Computed values

Crystal, Symmetry, Case, Theory, Remark, Result
cubic BiInMg, "F-43m, no. 216", -, HSE06 hybrid DFT, doubtful: the gap is so narrow that the bands may be crossed or inverted, theoretical energy gap 0.02 eV
tetragonal Ge2NbSb2V, "P4mm, no. 99", -, HSE06 hybrid DFT, -, electronic density of states near the Fermi level (within about 0.4 eV) 0.191 states/eV per atom
F6RbTe, -, "(11-20)-oriented slab, film thickness ~8 Å, plane indexed on the ordered lattice, Cl replacing the outermost F atoms", r2SCAN meta-GGA, -, workfunction 6.87 eV
Ti5Ru, P63/mmc, "(10-10) surface, 4.7 Å film", r2SCAN meta-GGA, -, mean nearest-neighbour distance 2.535 Å; extent of the slab's atomic coordinates along the surface normal 3.171 Å; shortest interatomic distance 2.493 Å
monoclinic Br4CaRb2, "C2/m, no. 12", -, DFT-LDA, -, K0 22 GPa
Ba2BiNbO6, R3, "neutral Nb-on-Ba antisite (site 1 of 2), 30-atom cell, from the pure elements", MACE-MPA-0 (machine-learned potential), "doubtful: the cells may differ in a second way, such as a distortion that only some of them made, so their differences needn't come from the stated change", E_f 2.53 eV
rhombohedral C2V3(0001) surface, "R-3c, no. 167", 4.6 Å thick film, HSE06 hybrid DFT, -, electronic density of states near the Fermi level (within about 0.2 eV) 0.449 states/eV per atom
hexagonal CuPd3(0001) surface, "P63/mmc, no. 194", 8.9 Å thick film, DFT-LDA, -, specific surface energy 1.79 J/m2